Crystal; Space group; Theory; Remark; Mixing energy relative to CsPbI3 and CsGeI3 in the P4/mbm structure [meV per atom]
Cs2PbGeI6; P4/m; revPBE+D3(BJ); doubtful: the cell and its end members may not have kept one structure; 8.919